## Ni6Cu2SnPb11 in Pm
hybrid DFT (HSE06) results
formation energy: 0.06 eV per atom

## Ca$_{3}$Hg$_{2}$As$_{4}$ in C2/m, No. 12
DFT-LDA results
formation energy: -0.94 eV per atom

## Ce$_{2}$NiRh$_{5}$B$_{2}$ in I4/mmm, No. 139
DFT (PBEsol) results
formation energy: -0.66 eV per atom

## K$_{2}$PbSnGeS$_{4}$ in Cm, No. 8
MS2 results
remark: doubtful: it includes the strain energy of another functional's geometry
formation energy: -0.74 eV per atom

## Pd$_{4}$AuCuSn$_{2}$ in Pmmm, No. 47
DFT (r2SCAN) results
formation energy: -0.33 eV per atom

## MgCoCuZn in Pmmm
optPBE-vdW results
formation energy: -0.03 eV per atom

## Mg$_{2}$Y$_{3}$ in P4/mmm, No. 123
optPBE-vdW results
formation energy: -0.07 eV per atom

## Fe$_{6}$PtPdIr$_{2}$ in P4mm, No. 99
MACE-MPA-0 (machine-learned potential) results
remark: not the ground state
formation energy: -0.04 eV per atom

## MnOs$_{6}$Ga$_{6}$ in Immm, No. 71
DFT (r2SCAN) results
formation energy: 0.18 eV per atom

## GeCl2F2 in Fdd2
PBEsol+D3(BJ) results
remark: doubtful: it includes the strain energy of another functional's geometry
formation energy: -1.67 eV per atom

## MgBi2N in P63/mmc
hybrid DFT (HSE06) results
remark: doubtful: it includes the strain energy of another functional's geometry
formation energy: 0.64 eV per atom

## Ti$_{4}$InN$_{2}$S in P$\bar{6}$m2, No. 187
r2SCAN+SOC results
remark: doubtful: it includes the strain energy of another functional's geometry
formation energy: -1.50 eV per atom

## La$_{2}$Cr$_{2}$C$_{3}$ in C2/m, No. 12
DFT (r2SCAN) results
formation energy: -0.25 eV per atom

## SnGe$_{2}$SSe$_{2}$ in Imm2, No. 44
MACE-MPA-0 (machine-learned potential) results
formation energy: -0.27 eV per atom

## Mg$_{2}$Sc$_{2}$Au in I4/mmm, No. 139
DFT-LDA results
remark: doubtful: it includes the strain energy of another functional's geometry
formation energy: -0.35 eV per atom

## InAlS3 in Pm-3m
hybrid DFT (HSE06) results
remark: doubtful: it includes the strain energy of another functional's geometry
formation energy: -0.14 eV per atom